Crystal, Case, Method, Remark, "log₁₀ k (T = 200 °C, k in s⁻¹)", "log₁₀ k (T = 300 °C, k in s⁻¹)", "log₁₀ k (T = 400 °C, k in s⁻¹)"
outward diffusion of fluorine at the ε-TaN(10-11) surface with N termination, "1.2 F/nm², most stable site at 2.15–4.3 Å depth → most stable site at depth ≤ 2.15 Å", RPBE + harmonic transition-state theory on rescaled rev-vdW-DF2 geometries and vibrations, not checked against measurements; the saddle leads to a state with a displaced host atom, -9.7, -5.7, -2.9
inward diffusion of N at the Si/Ti-terminated Ti5Si3(0001) surface, "the most weakly bound atom of an adsorbed layer of 4.2 N atoms/nm² (2 per cell), with the others left on the surface, from its most stable site up to 2.15 Å deep to that 2.15 to 4.3 Å deep", BEEF-vdW + harmonic transition-state theory on rescaled rev-vdW-DF2 geometries and vibrations, not checked against measurements, -14.8, -10.0, -6.6